Simulation summary

surface reaction AlCl2I* → AlCl2* + I* over η2-CuAl(001) (Al/Cu termination, b < c < a setting) by harmonic transition-state theory on optB88-vdW//rev-vdW-DF2 (remark: the same calculation in rev-vdW-DF2 missed its lab check on barriers) -> log10(k1/s⁻¹), forward step, T = 200 °C 9.4, log10(k1/s⁻¹), forward step, T = 300 °C 10.1, log10(k1/s⁻¹), forward step, T = 400 °C 10.5, log10 of the site-normalized backward rate constant in s⁻¹ at unit coverages, 300 °C 9.8, base-10 logarithm of the reactive sticking coefficient at 300 °C 0.0